Formula; System; Method; Remark; Rise in G at 25 °C evaluated between the same two points as the ωB97M-V barrier [kJ/mol]
aqueous Si(OH)F2-GeH3 + F⁻ reaction (Si–Ge cleavage, SiGe cluster model); 3 further explicit waters, etchant at 1 mol/L, associative path; B3LYP-D4/C-PCM; "this method missed its lab check; ωB97M-V's barriers for Ge and SiGe are far above those from measured etch rates"; 60.7
GeH2F-SiH3 + HO2⁻ reaction in aqueous solution (Ge–Si bond oxidation, SiGe cluster model); 3 further explicit waters, etchant at 1 mol/L, multistep oxidation; B3LYP-D4/C-PCM; "this method missed its lab check; counts from a minimum that may not be reached; ωB97M-V's barriers for Ge and SiGe are far above those from measured etch rates"; 38.6
aqueous cleavage of the Hf-O bond in Hf(OH)3-OZr(OH)3 (cluster model of doped or mixed HfO2) by HF2⁻; 3 further explicit waters, etchant at 1 mol/L, a path on which the metal first binds the new group; B3LYP-D4/C-PCM; "this method missed its lab check; the metal has fewer neighbors than in many solids, so may react far more easily than its film; the metal may hold too few waters; ωB97M-V's barriers on metals are below measured ones; forms with a further bridge, which can be much lower, were left out"; 58.1
SiH2(GeH3)-GeH3 + HO2⁻ reaction in aqueous solution (Si–Ge bond oxidation, SiGe cluster model); 6 further explicit waters, etchant at 1 mol/L, multistep oxidation; B3LYP-D4/C-PCM; "this method missed its lab check; ωB97M-V's barriers for Ge and SiGe are far above those from measured etch rates"; 64.2
the aqueous cleavage of the Si-O bond of Si(OSiH3)2(O⁻)-OSiH3 (a cluster model of SiO2 in an alkali) by H3PO4; 3 further explicit waters, etchant at 1 mol/L, associative path; B3LYP-D4/C-PCM; this method missed its lab check; 61.3
the aqueous cleavage of the Si-H bond of SiH(OH)2-H by HF2⁻; 3 further explicit waters, etchant at 1 mol/L, associative path; B3LYP-D4/C-PCM; this method missed its lab check; 67.8
the aqueous cleavage of the Si-N bond of SiF3-NHSi(NH2)3 (a cluster model of silicon nitride) by F⁻; 3 further explicit waters, etchant at 1 mol/L, associative path; B3LYP-D4/C-PCM; "this method missed its lab check; ωB97M-V's Si-N barriers are far below those from measured etch rates"; 37.8
aqueous cleavage of the Si-O bond of Si(CH3)2-O in the ring Si(CH3)2O(SiH2O)3 (a cluster model of a low-k organosilicate) by F⁻; 3 further explicit waters, etchant at 1 mol/L, associative path; B3LYP-D4/C-PCM; this method missed its lab check; 94.0
the aqueous cleavage of the Ge-Si bond of GeH(SiH3)(OH)-SiH3 (a cluster model of SiGe) by NH2O⁻; 3 further explicit waters, etchant at 1 mol/L, direct path with no adduct; B3LYP-D4/C-PCM; "this method missed its lab check; ωB97M-V's barriers for Ge and SiGe are far above those from measured etch rates"; 90.0
aqueous-phase reaction of HF2⁻ with Ge(GeH3)(OH)2-GeH3 (Ge cluster model) that breaks the Ge-Ge bond; 2 further explicit waters, etchant at 1 mol/L, direct path with no adduct; B3LYP-D4/C-PCM; "this method missed its lab check; ωB97M-V's barriers for Ge and SiGe are far above those from measured etch rates"; 126.3
Si-C bond cleavage of the SiF3-CH2NH2 cluster by the HF2⁻ anion in aqueous solution (pristine or plasma-exposed low-k film model); 3 further explicit waters, etchant at 1 mol/L, associative path; B3LYP-D4/C-PCM; this method missed its lab check; 131.8
the aqueous cleavage of the Al-Sb bond of AlCl2(H2O)-SbH2 (a cluster model of AlSb) by OH⁻; 3 further explicit waters, etchant at 1 mol/L, hydrolysis; B3LYP-D4/C-PCM; "this method missed its lab check; the metal has fewer neighbors than in many solids, so may react far more easily than its film; the metal may hold too few waters; ωB97M-V's barriers on metals are below measured ones"; 34.5
Ge-Si bond oxidation by H2O2 + HF in water (SiGe, cluster model GeH2(OH)-SiH3); 3 further explicit waters, etchant at 1 mol/L, its parts already together, multistep oxidation; B3LYP-D4/C-PCM; "this method missed its lab check; ωB97M-V's barriers for Ge and SiGe are far above those from measured etch rates"; 69.1
aqueous YCl2(H2O)-OY(OH)2(H2O) + OH⁻ reaction (Y–O cleavage, Y2O3 cluster model); 3 further explicit waters, etchant at 1 mol/L, hydrolysis; B3LYP-D4/C-PCM; "this method missed its lab check; the metal has fewer neighbors than in many solids, so may react far more easily than its film; the metal may hold too few waters; ωB97M-V's barriers on metals are below measured ones; forms with a further bridge, which can be much lower, were left out"; 51.6
the aqueous cleavage of the Cd-S bond of Cd(OH)(H2O)2-SH (a cluster model of CdS) by H3PO4; 3 further explicit waters, etchant at 1 mol/L, direct path with no adduct; B3LYP-D4/C-PCM; "this method missed its lab check; the metal has fewer neighbors than in many solids, so may react far more easily than its film; the metal may hold too few waters; ωB97M-V's barriers on metals are below measured ones"; 63.3
SiF3-C6H5 cluster (modelling a low-k film, as deposited or after a plasma) undergoing H3O⁺-assisted hydrolysis of its Si-C bond in water; 3 further explicit waters, etchant at 1 mol/L, associative path; B3LYP-D4/C-PCM; "this method missed its lab check; probably too high, as the hydronium must stay beside the bond"; 143.3